monoclinic In3GaTeSe3 (space group No. 8)
functional: r2SCANh
remark: doubtful: it includes the strain energy of another functional's geometry
energy relative to the Pm order with 39% unlike pairs: 5.870 meV/atom